Simulation summary

When NiV2O6 (C2/m, no. 12) is calculated with DFT-LDA (remark: doubtful: it includes the strain energy of another functional's geometry), the E_form is -2.16 eV atom⁻¹.

When WC-type NbN is calculated with r²SCAN, the E_form is -1.33 eV atom⁻¹. Experimentally, NbN (phase not stated) has a formation enthalpy of -59 kcal/mol, or -1.28 eV/atom (298 K).

When Si2CGe (R3m, no. 160) is calculated with GGA-PBEsol (remark: doubtful: it includes the strain energy of another functional's geometry), the E_form is 0.33 eV atom⁻¹.

We ran PBE+D3(BJ) on an ultrathin sheet of InGaSe2 (R3m, no. 160) (1 monolayer) and found that its E_form is -0.43 eV atom⁻¹.

We ran r²SCAN on pyrite-type FeTe2 (remark: doubtful: it includes the strain energy of another functional's geometry) and found that its E_form is -0.04 eV atom⁻¹. Measurements on FeTe2 (Pnnm) find a formation enthalpy of -17.2 kcal/mol (298 K).

When Sr2HfTiO6 (I4/m, no. 87) is calculated with DFT-LDA (remark: doubtful: it includes the strain energy of another functional's geometry), the E_form is -3.62 eV atom⁻¹.

We ran GGA-PBEsol on Zr2TiN3 (I4/mmm, no. 139) (remark: doubtful: it includes the strain energy of another functional's geometry) and found that its E_form is -1.91 eV atom⁻¹.

When LaBiO2I2 (P4mm) is calculated with SevenNet-0+D3(BJ) (machine-learned potential), the E_form is -2.12 eV atom⁻¹.